## tetragonal ScCrRh2 (space group P4/mmm, #123)
r2SCAN results
formation energy per atom: -0.6 eV per atom

## cubic Ni2Au (space group Fd-3m, #227)
r2SCAN results
Ni-3d N(EF) per eV per Ni atom: 1.00
Au-5d N(EF) per eV per Au atom: 0.15

## tetragonal Sr2NiRh4Sn3 (space group P-4m2, #115)
r2SCAN results
net magnetization: 0.0 μ_B/atom

## monoclinic Tl2(OH)Br (space group P2_1/m, #11)
r2SCAN+rVV10 shifted to the HSE06 gap results
calculated absorption onset relative to the band gap: 0.35 eV
direct optical absorption onset E_onset at 10 μm⁻¹: 3.29 eV
coefficient of direct absorption for 589 nm light: 0.00 per μm
theoretical maximum power conversion efficiency of a 0.5 μm thick solar cell from direct absorption: 6.9 %